CdSc3N (cadmium scandium nitride) (Pm-3m, cubic) by r2SCAN+rVV10 -> formation energy -1.18 eV per atom
HfTi2GeO8 (C2/m, monoclinic) by HSE06+BSE -> binding energy of the lowest direct exciton 0.418 eV, refractive index at 589 nm with excitons 2.381
Sn4BN3 (Pm-3m) by r²SCAN -> density of states within about 0.2 eV of the Fermi level 0.193 states/eV per atom
Al4NPAs2 (P-42m) by PET-MAD-S 1.6 (machine-learned potential) -> lowest optical phonon at the zone centre (negative if imaginary) 121.8 cm⁻¹
CdAt2 (R-3m, rhombohedral), at 2 GPa by PET-MAD-S 1.6+D3(BJ) (machine-learned potential) -> lowest optical phonon at the zone centre (negative if imaginary) 46.66 cm⁻¹
MgY4Se7 (magnesium yttrium selenide) (Cm, monoclinic) by MACE-MPA-0 (machine-learned potential) -> volume 25.4 Å³ per atom
Ti3ZnAl2 (P4/mmm) by HSE12 -> lowest optical phonon at the zone centre (negative if imaginary) 120.5 cm⁻¹
ordered In0.2Al0.8Sb (Imm2, orthorhombic) by r2SCANh -> calculated band gap 1.76 eV
intermetallic Ca3Mg2Al (P4/mmm, tetragonal) by PET-MAD-S 1.6 (machine-learned potential) -> bulk modulus 29 GPa
ordered Cd0.25Hg0.25Zn0.5S (P3m1, trigonal) by PET-OMAD-S+D3(BJ) (machine-learned potential) -> lowest optical phonon at the zone centre (negative if imaginary) 22.70 cm⁻¹, mean lattice thermal conductivity at 300 K 1.900 W/(m K), lattice thermal conductivity across the c axis at 300 K 2.484 W/(m K), lattice thermal conductivity along the c axis at 300 K 0.732 W/(m K), mean lattice thermal conductivity at 300 K with a single isotope of each element 1.960 W/(m K)
YNiAuZn (R3m) by LDA -> volume 17.2 Å³ per atom
chalcopyrite silver gallium diselenide, at 1.5 GPa by r²SCAN -> lowest optical phonon at the zone centre (negative if imaginary) 18.31 cm⁻¹
intermetallic Hf4PdHg (P4/mmm, tetragonal) by GGA-PBEsol -> lowest optical phonon at the zone centre (negative if imaginary) 58.51 cm⁻¹
Nb4Mo3Pt (Pmmm), +4.5% biaxial strain in the (001) plane by HSE -> density of states within about 0.2 eV of the Fermi level 0.533 states/eV per atom, energy relative to the unstrained cell 67.41 meV/atom, mean in-plane stress, positive in tension 13.27 GPa
intermetallic MgYScPt2 (I-4m2, tetragonal), +0.5% biaxial strain in the (001) plane by r²SCAN -> lowest optical phonon at the zone centre (negative if imaginary) 61.47 cm⁻¹
rhombohedral KNbO3 (R3m), +1.5% uniaxial strain along [1-100], other dimensions held by HSEsol -> calculated band gap 3.64 eV
intermetallic PdCu4Bi (F-43m, cubic), on the lattice of PdCu4Sb by r²SCAN -> density of states within about 0.2 eV of the Fermi level 0.360 states/eV per atom
TaTi3C2N2 (I4/mmm, tetragonal) by GFN1-xTB (tight binding) -> lowest optical phonon at the zone centre (negative if imaginary) 145.3 cm⁻¹
BaZnGa2Mg (I-4m2) by GGA-PBEsol (remark: without LO-TO splitting) -> highest zone-center phonon frequency 236 cm⁻¹
manganese mononitride (MnN) (P-62m, hexagonal) by SevenNet-0 (machine-learned potential) -> formation energy -0.12 eV per atom
iron tetranitride (FeN4) (P-1, triclinic), -3% biaxial strain in the (001) plane by GGA-PBEsol -> density of states within about 0.2 eV of the Fermi level 0.326 states/eV per atom, spin polarisation near the Fermi level -43.96 %, largest spin moment on one atom 0.151 μB, energy relative to the unstrained cell 28.24 meV/atom, mean in-plane stress, positive in tension -21.56 GPa
LaPdGeP (P4/nmm, tetragonal) by GGA-PBEsol -> lowest optical phonon at the zone centre (negative if imaginary) 57.90 cm⁻¹, resistivity from phonons at 300 K (in the basal plane) 35.09 μΩ cm, resistivity from phonons at 300 K (along c) 109.8 μΩ cm, electron-phonon coupling constant λ 0.480, electrons' mean free path at 300 K 4.079 nm
In2GaAs3 (indium gallium arsenide) (P3m1, trigonal), on the lattice of In2GaP3 by HSE -> calculated band gap 0.92 eV
ordered Mg0.5Hg0.5S (P-4m2, tetragonal) by GGA-PBEsol -> hole mass (harmonic mean over directions) 0.342 m_e, shear modulus (Hill average) 16.66 GPa, Young's modulus (Hill average) 45.66 GPa, energy relative to the R-3m structure -34.93 meV/atom, Poisson's ratio (Hill average) 0.370
ordered Sr0.5Ca0.5RuSi (P4mm, tetragonal) by r²SCAN -> volume 21.5 Å³ per atom
SrGa2Se2Te2 (Cccm, orthorhombic) by r²SCAN -> calculated smallest direct gap 1.440 eV
GeCd2Zn3O6 (R3, rhombohedral) by HISS -> volume 13.4 Å³ per atom
MoIr2Cu (P4/mmm) by HSEsol -> lowest optical phonon at the zone centre (negative if imaginary) 109.0 cm⁻¹
ordered In0.25Ga0.5Al0.25Sb0.25P0.75 (Pm, monoclinic) by GGA-PBEsol -> volume 23.3 Å³ per atom
BaSr2Te3 (P-3m1) by PET-OMAD-S (machine-learned potential) -> shear modulus (Hill average) 18.65 GPa, Young's modulus (Hill average) 47.00 GPa, elastic constant C11 56.69 GPa, elastic constant C12 17.84 GPa, elastic constant C13 23.97 GPa, elastic constant C33 48.44 GPa
ordered Ba2AuAs0.5P0.5 (P2/m, monoclinic) by GGA-PBEsol -> shear modulus (Hill average) 14.24 GPa, Young's modulus (Hill average) 36.70 GPa, Poisson's ratio (Hill average) 0.288, longitudinal speed of sound in a polycrystal 2.787 km/s, transverse speed of sound in a polycrystal 1.520 km/s
ordered In0.4Ga0.6P0.6Sb0.4 (R3m, rhombohedral) by GGA-PBEsol -> volume 25.5 Å³ per atom